Calculated properties

[r2SCAN+rVV10] Ga2 Si1 Te1 in I4̄2d: elongation of the equilibrium shape = 1.07, flatness of the equilibrium shape = 1, share of the equilibrium shape on its main form of face = 36 %, mean surface energy of the equilibrium shape = 0.85 J/m², formation energy of a 5 nm particle = -0.013 eV per atom, sphericity of the equilibrium shape = 0.967
[an optimally tuned hybrid with spin-orbit coupling] orthorhombic perovskite calcium zirconium oxide: computed band gap = 6.37 eV
[r²SCAN] magnesium boron nitride (Mg₃BN₃) in P6₃/mmc: density = 2.41 g/cm³, energy above competing phases = 16 meV/atom, cohesive energy = 4.71 eV/atom; vs lab value: density = 2.4 g/cm³ (hexagonal, Mg3BN3(I), low-pressure phase, calculated from lattice parameters)
[r²SCAN] Pd1 Tc3 in P6₃/mmc, (101̄0)-oriented surface: surface energy = 2.40 J/m²
[r2SCAN+rVV10] As32 Cd8 Ge8 In15 Rh1 in P1, (101)-oriented surface: surface energy = 0.74 J/m²
[r2SCAN+U] Ba2 Fe1 Na2 O18 Si4 Ti3 in P1, neutral missing oxygen atom, in the oxygen-rich limit: formation energy = 4.34 eV
[HSE06+D3] Al1 Au1 Cu1 In1 Te4 in I4̄: computed band gap = 1.27 eV
[the study of a defect in HSE06 (with r2SCAN's lattice and size correction)] O12 Sc4 Ti3 in P1̄, interstitial hydrogen atom: defect's acceptor level by HSE06, above the valence-band top = 4.01 eV, defect's deepest level by HSE06, from the nearer band edge = 0.85 eV, interstitial hydrogen's donor level below the conduction-band bottom, by HSE06 = 0.85 eV, formation energy of interstitial H⁺ at the valence-band top, from H2 gas, by HSE06 = -2.07 eV
[HSEsol] La2SbH3 in C2/m: formation energy = -0.98 eV per atom
[HSE] Sr24V15SbO64 in R3m: computed band gap with spin-orbit coupling = 5.24 eV
[r²SCAN] barium zinc niobate (Ba₃ZnNb₂O₉) in P3̄m1: density = 6.50 g/cm³, energy above competing phases = -24 meV/atom, cohesive energy = 6.08 eV/atom; vs lab value: density = 6.511 g/cm³ (1:2 ordered hexagonal perovskite, theoretical density from lattice parameters)
[HSE] Ag1 Cu1 Sn1 Te4 Zn1 in I4̄: formation energy = -0.33 eV per atom